Simulation summary

ordered GaTe₀.₅Se₀.₅, sheet
functional: GGA-PBE
remark: doubtful
ionization potential: 5.45 eV

YScTaNbO₈ (P2)
functional: GGA-PBEsol
bulk modulus B: 112 GPa

Bi₂InSbS₂Te₄ (Pm), sheet, 1 layer
functional: PBE+D3(BJ)
remark: doubtful
ionization potential: 5.16 eV

NbSiC₂ (P6₃mc)
functional: r²SCAN
DOS near E_F (about ±0.4 eV): 0.388 states/eV per atom

AgCuAl₃ (P3m1)
functional: PET-OMat-S (machine-learned potential)
shear modulus (VRH average): 20.98 GPa
Hill-averaged Young's modulus: 58.31 GPa
C11: 131.0 GPa
C12: 81.49 GPa
C13: 56.44 GPa
C33: 143.9 GPa

BiSb3Te6, P substituting for Te (site 1 of 6) in a sheet, 1 in 12
functional: GGA-PBE
substitutional energy: 1.22 eV

Cu (copper), (111) slab, 12.6 Å film
functional: DFT-LDA
electron work function: 5.21 eV
experiment: work function 4.9 eV (single crystal, (111) face, photoemission)

(010) B₄N₃P surface (Cm), 4.1 Å film
functional: r²SCAN
conduction band minimum below the vacuum level: 5.57 eV

(100) rutile vanadium(IV) oxide surface (P4₂/mnm), 6.9 Å film
functional: GGA-PBE
DOS near E_F (about ±0.2 eV): 0.412 states/eV per atom
spin polarization ratio near the Fermi energy: 95.70 %
maximum atom-resolved spin moment: 1.486 μB

Al2GaP2As (Imm2), (010) surface, 3.9 Å film
functional: PBE0@PBE
calculated min. direct gap: 3.522 eV

(101̄0) TiNbAlC surface (P3̄m1), 10.6 Å film
functional: GGA-PBE
calculated E_gap: 0.00 eV

delafossite copper indium oxide, cobalt incorporated on the indium sublattice, 1 in 7
functional: revPBE
remark: doubtful: it includes the strain energy of another functional's geometry
substitutional energy: 2.26 eV